Calculated properties

Compound	Space group	Theory	Bulk modulus [GPa]
BaSrZnTeO6	P42/nnm	r²SCAN+rVV10	142
Li3Cu(C6H4O3N)4·4H2O	P1	r²SCAN+D4	24